First-principles data

Within ωB97X-D3(BJ), gaseous Cr(CO)5(CNMe)⁻ (doublet, in loosely held pieces, anion of: pentacarbonyl(methyl isocyanide)chromium) is found to have a minimum internuclear distance r_min(Cr–C) of 1.817 Å.